compound; system; functional; remark; Si 2p XPS chemical shift from the mean binding energy in the defect-free 4H-SiC interior [eV]
nitrided SiO₂ on the (0001) and (000-1) faces of 4H-SiC; "Si atom (bonded to 3 O at 1.61 to 1.64 Å and 1 Si at 2.57 Å; 1.3 Å from the defect's centre; 4.9 Å into the amorphous SiO2 from the interface at the Si face (0001) of 4H-SiC) at an O vacancy (charge 0; 4.6 Å into the amorphous SiO2 from the interface at the Si face (0001) of 4H-SiC) in a stack"; r2SCAN ΔSCF on HSE06 geometries; "atoms' shifts narrowly missed their lab check; one small model of the interface; the frozen core made Si's shifts 12% too large in test molecules; includes this model's interface dipole"; 2.13